DFT results

NbCo2Ag (P4/mmm, tetragonal), P4/mmm-ordered, unlike-pair fraction 67% by RPA@r2SCAN => E − E(Fm-3m ordering) 34.13 meV atom⁻¹
Fe6PtNi (P4/mmm, tetragonal), P4/mmm-ordered, unlike-pair fraction 67% by PET-OMat-S (machine-learned potential) (remark: doubtful: the cells may differ in a second way, such as a distortion that only some of them made, so their differences needn't come from the stated change) => E − E(Fm-3m ordering) -13.61 meV atom⁻¹
HfScIr2 (Pm-3m, cubic) by MS-B86bl (remark: doubtful: it includes the strain energy of another functional's geometry) => E − E(Fm-3m ordering) 0.940 meV atom⁻¹
Ti2MoRh (P4/mmm, tetragonal), P4/mmm-ordered, unlike-pair fraction 33% by MACE-MPA-0 (machine-learned potential) => E − E(Fm-3m ordering) -7.649 meV atom⁻¹